DFT results

ordered Al0.6In0.4As0.6Sb0.4 (space group Cm), neutral As vacancy (site 2 of 3), 30-atom simulation cell by DFT (PBEsol) -> calculated gap between the highest occupied and lowest unoccupied levels 0.000 eV
α-SnO (space group P4/nmm), F substituting for O, 1 in 16 by SevenNet-l3i5 (machine-learned potential) (remark: doubtful: it includes the strain energy of another functional's geometry) -> ΔE_sub -0.26 eV
rock-salt TiN (space group Fm-3m) by LAK (remark: doubtful: the k-mesh, or the interpolation on it, may be too coarse) -> mean density of states in a window of roughly ±0.4 eV centred on E_F 0.384 states/eV per atom
δ-GaSe (space group P63mc) by PET-OMat-S+D3(BJ) (machine-learned potential) -> heat of formation -0.56 eV per atom; vs measured: GaSe (phase not stated): formation enthalpy -161.2 kJ/mol, or -0.8354 eV/atom
HfGeSi4N8 (space group I-4) by DFT (r2SCAN) -> conduction-band effective mass 0.49 m0
Si3C (space group P3m1) by DFT (PBEsol) -> cell volume per atom 14.4 Å3/atom
InAl2N3 (space group Cm), C incorporated on the N sublattice (site 2 of 6), 1 in every 18 substituted by r2SCAN+D3(BJ) (remark: doubtful: it includes the strain energy of another functional's geometry) -> ΔE_sub 4.36 eV
MnZn(110) surface (space group Pm-3m), 12.5-Å-thick slab by DFT (PBEsol) -> surface formation energy 1.87 J/m2